Calculated properties

[HSEsol] ordered Cd₀.₆Hg₀.₄Se₀.₈Te₀.₂ [Cm]: calculated band gap Eg = 0.45 eV
[DFT (PBEsol)] Ca₃ZnAl₃Ge₂ [P6̄2m]: c33 = 117.5 GPa, c44 = 56.66 GPa, isotropic Poisson ratio (VRH) = 0.214, speed of sound (longitudinal, polycrystalline) = 5.641 km s⁻¹, S-wave velocity of the polycrystalline material = 3.402 km s⁻¹, Debye temperature (elastic) = 410.3 K
[HSE06 hybrid DFT] CaRu₂Sb₂ [I4/mmm], on the lattice of LaRu2Sb2: frequency of the lowest Γ-point optical mode (negative values denote imaginary frequencies) = 107.5 1/cm
[HSE06 hybrid DFT] ordered Mg₀.₂₅Hg₀.₂₅Zn₀.₅Te [P3m1], -1% biaxial strain in the (0001) plane: calculated Eg (direct) = 1.304 eV, strain energy = 1.650 meV atom⁻¹, average in-plane stress (tensile positive) = -0.843 GPa
[PET-OMat-S (machine-learned potential)] MgScGa [P6₃/mmc]: heat of formation = -0.42 eV/atom
[r2SCAN+rVV10] AgHg₂AlSe₃S [Cm]: average volume per atom = 25.6 Å³ per atom
[rVV10] ordered Sn₀.₇₅Ge₀.₂₅Te [P3m1]: average volume per atom = 35.7 Å³ per atom
[HSE06 hybrid DFT] ordered Hg₀.₈Zn₀.₂S₀.₈Te₀.₂ [Imm2]: average volume per atom = 26.3 Å³ per atom
[DFT (PBEsol)] BaCa₂Br₆ [P3̄1m]: heat of formation = -2.23 eV/atom
[optPBE-vdW] Li₂PbGeTe₂SSe [Cm]: heat of formation = -0.67 eV/atom
[HSE06 hybrid DFT] NaScS2 [R-3m]: calculated band gap Eg = 2.74 eV
[LDA (VWN)] TaMoCo6 [P-6m2], on the lattice of TaMoRh6: calculated band gap Eg = 0.00 eV
[AM05] NaAuSnSe₂ [P2/c] (remark: doubtful: it includes the strain energy of another functional's geometry): heat of formation = -0.47 eV/atom
[DFT-LDA] Bi₂OS₂ [Ibam], +1.5% shear strain between [100] and [001]: strain energy = 0.256 meV atom⁻¹, shear stress = 0.255 GPa
[DFT (PBEsol)] Li₂HfZn₃ [P4/mmm]: calculated band gap Eg = 0.00 eV
[r2SCAN meta-GGA] Sc₄PdPt₃Zn₂ [Cm]: mass per unit volume = 9.247 g cm⁻³, mean nearest-neighbour distance = 2.628 angstrom, length of lattice vector a = 6.978 angstrom, length of lattice vector b = 7.670 angstrom, c-axis lattice parameter = 6.977 angstrom, ∠(a, c) of the conventional cell = 105.4 degrees